compound  space group  case  functional  remark  result
nickel zinc boride Ni3ZnB2  C2/m  (001)-oriented surface  RPBE  -  adsorption energy of O by RPBE 0.36 eV; adsorption energy of CO by RPBE -0.37 eV; adsorption energy of O less that of CO by RPBE 0.73 eV
η2-CuAl  C2/m  -  RPBE  −1.10 eV and −1.57 eV on other faces  adsorption energy of O by RPBE -1.47 eV
scandium oxide Sc2O  I4_1/amd  (001)-oriented surface  RPBE  -  adsorption energy of O by RPBE -3.39 eV
B2 TiFe(110) surface  -  -  RPBE  -  adsorption energy of O by RPBE -2.141 eV
intermetallic Nd5GaBi3(10-10) surface  P6_3/mcm  -  RPBE  -  adsorption energy of O by RPBE -2.20 eV; adsorption energy of CO by RPBE -0.89 eV; adsorption energy of O less that of CO by RPBE -1.31 eV
intermetallic Fe3Zn4(0001) surface  P6_3/m  -  RPBE  -  adsorption energy of O by RPBE -0.28 eV; adsorption energy of C by RPBE 2.08 eV; adsorption energy of C less that of O by RPBE 2.36 eV
RhAuSn2  P-3m1  (10-10) surface  RPBE  -  adsorption energy of O by RPBE 1.24 eV; adsorption energy of CO by RPBE -0.72 eV; adsorption energy of O less that of CO by RPBE 1.97 eV
inverse Heusler Fe2CoSi(110) surface  F-43m  slab: large  RPBE  -  adsorption energy of O by RPBE -0.372 eV
intermetallic YZrGa(001) surface  I4/mmm  -  RPBE  -  adsorption energy of O by RPBE -1.75 eV
cesium molybdenum sulfide CsMo3S3  P6_3/m  (0001)-oriented surface, slab: large  RPBE  relaxed again to a volume 10% larger than its try's  adsorption energy of O by RPBE -1.51 eV
Nb2Ni3Si Laves phase(10-12) surface  -  slab: large  RPBE  -  adsorption energy of O by RPBE -1.369 eV
cubic BaPtAs(210) surface  -  -  RPBE  -  adsorption energy of O by RPBE -0.24 eV; adsorption energy of CO by RPBE -0.87 eV; adsorption energy of O less that of CO by RPBE 0.64 eV
Ta4AlC3 MAX phase(10-10) surface  -  -  RPBE  -  adsorption energy of O by RPBE -1.839 eV
intermetallic Ca2Pd3Ga  R-3m  slab: large  RPBE  −1.39 eV and −1.16 eV on other faces  adsorption energy of O by RPBE -0.82 eV
intermetallic Y3Pd2Ag3(11-21) surface  P-62m  -  RPBE  -  adsorption energy of O by RPBE -2.13 eV; adsorption energy of OOH by RPBE 1.75 eV; adsorption energy of O less that of OOH by RPBE -3.88 eV
titanium gallium nitride Ti4GaN2  Cmcm  (130)-oriented surface  RPBE  -  adsorption energy of O by RPBE -2.396 eV
LaRhGe2  Cmcm  (131) surface  RPBE  -  adsorption energy of O by RPBE -1.04 eV; adsorption energy of N by RPBE -0.45 eV; adsorption energy of N less that of O by RPBE 0.59 eV
intermetallic Cs2Au3Sn2  P2_1/c  -  RPBE  relaxed again to a volume 11% larger than its try's  adsorption energy of O by RPBE 0.65 eV; adsorption energy of OH by RPBE -0.48 eV; adsorption energy of O less that of OH by RPBE 1.13 eV
platinum selenide PtSe4  P2_1/c  (100)-oriented surface  RPBE  -  adsorption energy of O by RPBE 2.02 eV; adsorption energy of CO by RPBE -0.02 eV; adsorption energy of O less that of CO by RPBE 2.03 eV
C15 ZrW2  -  -  RPBE  −2.80 eV and −2.49 eV on other faces  adsorption energy of O by RPBE -2.99 eV
intermetallic Lu2CoGa3(01-11) surface  P-3m1  -  RPBE  -  adsorption energy of O by RPBE -1.82 eV; adsorption energy of CO by RPBE -1.84 eV; adsorption energy of O less that of CO by RPBE 0.02 eV
hafnium nickel antimonide Hf6NiSb2  P-62m  -  RPBE  -  adsorption energy of O by RPBE -3.19 eV
intermetallic Ag7Au2  P-31m  -  RPBE  -  adsorption energy of O by RPBE 2.172 eV; adsorption energy of OOH by RPBE 4.12 eV; adsorption energy of O less that of OOH by RPBE -1.95 eV
CaBe2Ge2-type LaNi2As2(112) surface  -  -  RPBE  -  adsorption energy of O by RPBE -0.12 eV; adsorption energy of CO by RPBE -1.35 eV; adsorption energy of O less that of CO by RPBE 1.23 eV